LiAlSi2O6 (space group I-4) by r2SCAN => net magnetic moment μ 0.0 Bohr magnetons per atom
Cl4Cs3I3Sn2 (space group I4/mmm) by HSE06 => net magnetic moment μ 0.0 Bohr magnetons per atom
K2NiF4-type F4K2Zn by r2SCAN0 => net magnetic moment μ 0.0 Bohr magnetons per atom
BSe3Tl (space group Cc) by r2SCAN => net magnetic moment μ 0.0 Bohr magnetons per atom